| compound | symmetry | case | method | remark | result | lab value |
|---|---|---|---|---|---|---|
| VIr3 | Pm-3m | (111) surface, 11.0 Å film | revPBE | doubtful: it includes the strain energy of another functional's geometry | surface energy 2.33 J/m2 | - |
| ordered In$_{0.75}$Al$_{0.25}$P | No. 160 | zinc substituting for aluminum (Zn$_{Al}$), 1 in 4 | PET-OMat-S (machine-learned potential) | - | substitution energy 0.96 eV | - |
| tellurantimony (Sb$_{2}$Te$_{3}$) | - | 2D sheet, 1 layer | HSE06 | - | calculated band gap 1.07 eV | bulk Sb2Te3 (rhombohedral, R-3m): band gap 0.3 eV |
| PtS$_{2}$ | No. 164 | 2D sheet, 3 layers | HSE06 | - | electron affinity 4.76 eV | - |
| TiWSi$_{4}$ | No. 22 | - | PET-OMat-S (machine-learned potential) | - | formation energy -0.45 eV/atom | - |
| RhPt | No. 166 | neutral rhodium-on-platinum antisite (Rh$_{Pt}$), 32-atom cell, Rh-rich | WC | doubtful: it includes the strain energy of another functional's geometry | formation energy -0.10 eV | - |
| Hf$_{2}$Au | No. 139 | (001) slab, 17.6 Å film | PBE | - | surface energy 2.74 J/m2 | - |
| W$_{2}$MoReSe$_{8}$ | - | 2D sheet | r²SCAN | - | calculated band gap 0.00 eV | - |
| ordered Sb$_{2}$S$_{1.5}$Se$_{1.5}$ | No. 31 | - | PBE+D3(BJ) | - | formation energy -0.32 eV/atom | - |
| Pb$_{5}$Sn$_{2}$S$_{4}$Se$_{3}$ | No. 5 | neutral interstitial hydrogen (H$_{i}$), 28-atom cell, from the pure elements | optB88-vdW | doubtful: it includes the strain energy of another functional's geometry | formation energy 1.80 eV | - |
| GaAl3As3Bi | R3m | (11-20) surface, 8.3 Å film | PBEsol | - | calculated smallest direct gap 1.025 eV | - |
| TeSe$_{5}$ | No. 1 | - | PBE | doubtful: the cell and its end members may not have kept one structure | energy of mixing from Te and Se in the P3121 structure -0.211 meV/atom | - |
| Janus PtSSe | P3m1 | sheet, 2 layers | LDA | doubtful | ionization potential 5.93 eV | - |
| ordered Cd$_{0.5}$Zn$_{0.5}$Te | No. 160 | silver substituting for zinc (Ag$_{Zn}$), 1 in 7 | SevenNet-l3i5 (machine-learned potential) | - | substitution energy 0.72 eV | - |
| Cs$_{2}$O | No. 166 | (11-20) slab, 8.5 Å film | HSE06@PBE | - | calculated band gap 1.88 eV | bulk Cs2O (R-3m): band gap 2.0 eV |
| MnP-type NiSi | - | (100) slab, 10.2 Å film | LDA | - | work function 5.05 eV | NiSi (Pnma): work function 4.82 eV |
| fluorite-type PtAl$_{2}$ | - | (110) slab, 10.4 Å film | PBEsol | - | surface energy 1.51 J/m2 | - |
| ordered SrSe$_{0.5}$S$_{0.5}$ | No. 129 | antimony substituting for selenium (Sb$_{Se}$) (site 2 of 2), 25% Sb | revPBE+D3(BJ) | doubtful | net spin moment of the cell 0.444 μB; largest spin moment on one atom 0.349 μB | - |
| wurtzite MgTe | P63mc | - | r²SCAN | doubtful: it includes the strain energy of another functional's geometry | formation energy -1.06 eV/atom | formation enthalpy -209.2 kJ/mol (wurtzite, 298 K) |
| Li$_{2}$FeTe$_{2}$ | No. 115 | - | PBE | not the ground state; doubtful | density of states within about 0.4 eV of the Fermi level 0.682 states/eV per atom; spin polarisation near the Fermi level -83.61 % | - |
| ordered Mg$_{0.6}$Zn$_{0.4}$O | No. 12 | (100) slab, 8.7 Å film | PBE | - | ionization potential 4.16 eV | - |
| Fe$_{2}$AsI | No. 187 | (11-20) slab, 7.5 Å film | PBEsol | doubtful | density of states within about 0.2 eV of the Fermi level 0.944 states/eV per atom | - |
| epsilon-GaTe | - | 2D sheet, 2 layers | HSE06@PBE | doubtful | ionization potential 5.07 eV | GaTe (C2/m): ionisation energy 4.95 eV |
| HfNb$_{2}$Mo$_{3}$N$_{6}$ | No. 189 | - | r2SCAN+SOC | doubtful: it includes the strain energy of another functional's geometry | energy of mixing from NbMoN2 and HfMoN2 in the P-6m2 structure -12.77 meV/atom | - |